Simulation summary

## Ag2CuInS4(1 0 0) surface (I-4), 11.2 Å film
r2SCAN+D3(BJ)-ATM results
electronic DOS in a window of about ±0.2 eV centered on the Fermi energy: 0.441 states/eV per atom

## MoB-type WB(1 0 0) surface, 4.7 Å film
r²SCAN results
electron work function: 4.55 eV

## ZnInAsTe (R3m)
optB86b-vdW results
remark: doubtful: it includes the strain energy of another functional's geometry
E_f: -0.29 eV per atom

## SrAgP (P6_3/mmc), substitutional Cs impurity at the Sr site (Cs_Sr), 1 in 18
HSE06 results
calculated ε(lowest unoccupied) − ε(highest occupied): 0.000 eV

## AuSn5P4 (I4/mmm)
SG4 results
electronic DOS in a window of about ±0.2 eV centered on the Fermi energy: 0.393 states/eV per atom

## ZrTiSn (P-62m)
r2SCAN+SOC results
electronic DOS in a window of about ±0.2 eV centered on the Fermi energy: 0.614 states/eV per atom

## NbRu4CuAl4 (Amm2)
MACE-MPA-0 (machine-learned potential) results
remark: without LO-TO splitting
maximum zone-center phonon frequency (no LO-TO splitting): 358 cm⁻¹

## Sc6ZnSb2 (P-62m), neutral Sb vacancy, 27-atom cell, from the pure elements
GGA-PBEsol results
E_f: 3.91 eV

## KHO(0 1 0) surface (P2_1/c), 3.9 Å film
GGA-PBEsol results
electron affinity (EA): 1.11 eV

## Cr2InCl6 (P-31m), (10-11) surface, 12.7 Å film
HISS results
maximum site-projected spin moment: 3.583 Bohr magnetons

## SrH2PbO2Br2(0 1 0) surface (Cm), 6.0 Å film
sX-LDA results
ionization potential (IP): 6.05 eV

## MgCdHgZnS4 (I-4)
SOGGA results
volume per atom: 22.6 Å3/atom